DFT results

Q: What does r2SCAN+rVV10 give for Fm-3m ErAs(100) on F-43m CdSe(100)?
A: The shortest film–substrate distance is 2.65 Å and the interfacial dipole is -0.409 eV.

Task: estimate the r2SCAN+rVV10 result for LuPd(111) deposited on MgPSe₃(0001).
Answer: shortest film–substrate distance 2.52 Å and interfacial dipole -1.71 eV

Q: What does r2SCAN+rVV10 with HSE06 band edges give for a ZrSSe/HfS₂ heterobilayer (remark: this method failed a lab check: barrier for holes)?
A: The valence band step from the top layer to the bottom layer is -0.553 eV.

Q: What does r2SCAN with hybrid band edges give for the a-Si₀.₉B₀.₁O₁.₉₅/GaN interface (remark: a learned potential made the glass; this method failed a lab check: barrier for electrons)?
A: The conduction band discontinuity (barrier for electrons) is 4.05 eV.

Task: estimate the r²SCAN result for LiCo₃Ga₄ [Pmmm].
Answer: modulus of elasticity in shear 67 GPa and modulus of elasticity 172 GPa

Q: What does r2SCAN+rVV10 give for cubic NbN(100) deposited on ZrIr₃(100)?
A: The ideal work of separation (W_sep) is 3.88 J/m2, the shortest film–substrate distance is 2.18 Å and the contact potential difference Φ(film) − Φ(substrate) is -1.97 eV.

Q: What does r2SCAN+rVV10 give for Fm-3m PtSn2(111) on P63/mmc Lu(0001)?
A: The ideal work of separation (W_sep) is 2.47 J/m2, the shortest film–substrate distance is 2.84 Å and the contact potential difference Φ(film) − Φ(substrate) is 0.712 eV.

Q: What does r2SCAN+rVV10 give for Ia-3 Dy2O3(110) on Fm-3m Cs2PbCl6(110)?
A: The ideal work of separation (W_sep) is 0.373 J/m2, the shortest film–substrate distance is 2.73 Å and the interfacial dipole is -1.03 eV.

Q: What does r2SCAN+rVV10 give for V₃Ge(100) deposited on Si₂CN₄(100)?
A: The shortest film–substrate distance is 2.04 Å and the interfacial dipole is -0.960 eV.

Task: estimate the r2SCAN+rVV10 with HSE06 band edges result for a HfO₂(010) (Pbca)/hexagonal CdSe(11-20) stack.
Answer: valence band step from the substrate to the film -2.46 eV and conduction band step from the substrate to the film 2.09 eV

Q: What does HSE06 + SOC give for Al0.875Ga0.125As0.9375Sb0.0625/GaAs on Al0.3125Ga0.6875As(001)?
A: The conduction band step from the first layer to the second layer is -0.139 eV, the valence band step from the second layer to the first layer is -0.354 eV, the computed E_g(first layer) is 1.79 eV and the computed E_g(second layer) is 1.29 eV.

Task: estimate the r²SCAN result for a TaC/AlGaSb₂(110) Schottky contact.
Answer: specific interfacial energy 1.50 J/m2